First-principles data

With r2SCAN, we obtain for TiMoRh$_{3}$Co$_{3}$ (P$\bar{4}$m2, No. 115) an intrinsic resistivity at 300 K of 13.2 μΩ-cm.
With r2SCAN, we obtain for Sc$_{2}$N (I4$_{1}$/amd, No. 141) an intrinsic resistivity at 300 K of 96.9 μΩ-cm.